| Formula | Case | Method | Remark | Result |
|---|---|---|---|---|
| surface reaction H2O_ads → OH_ads + H_ads on Mo(321) with 1.2 × 10¹⁴ cm⁻² of preadsorbed C6H6 | 1.67 nm² surface supercell | harmonic transition-state theory on r²SCAN+rVV10//rev-vdW-DF2 | the same calculation in rev-vdW-DF2 missed its lab check on clean surfaces' barriers | base-10 logarithm of the forward reaction rate constant in s⁻¹ at 200 °C 10.1; base-10 logarithm of the forward reaction rate constant in s⁻¹ at 300 °C 10.6; base-10 logarithm of the forward reaction rate constant in s⁻¹ at 400 °C 10.9; log10 of the reverse rate coefficient in s⁻¹ per surface site at 300 °C, for unit coverages of the reacting species -6.1 |
| the reaction Rh(acac)(cod)* + H* → Rh(cod)* + Hacac* on Rh(211) precovered with 11.2 H per nm² | 1.78 nm² cell, Hacac: acetylacetone (enol), acac: acetylacetonate, cod: 1,5-cyclooctadiene | harmonic transition-state theory on rev-vdW-DF2 | this method missed its lab check on clean surfaces' barriers; the barrier may be too high, as the path starts above the reactants' lowest state; the barrier may be too low, as DFT didn't follow the whole path; DFT didn't follow the whole path; may be too fast, as any rise to the separated fragments isn't counted | log10(k_f/s⁻¹) at 200 °C, per site at unit coverages -0.7; log10(k_f/s⁻¹) at 300 °C, per site at unit coverages 1.7; log10(k_f/s⁻¹) at 400 °C, per site at unit coverages 3.4 |
| reaction IrCp(CO)2* + O* → Ir(CO)2* + cyclo[CH(O)CHCHCHCH]* on Ir(100) | - | harmonic transition-state theory on r²SCAN+rVV10//rev-vdW-DF2 | the same calculation in rev-vdW-DF2 missed its lab check on barriers; an adsorbate's ring lies on the surface, and has nearly left its metal; a much lower path may exist | log10(k_f/s⁻¹) at 200 °C, per site at unit coverages -4.4; log10(k_f/s⁻¹) at 300 °C, per site at unit coverages -1.2; log10(k_f/s⁻¹) at 400 °C, per site at unit coverages 1.1 |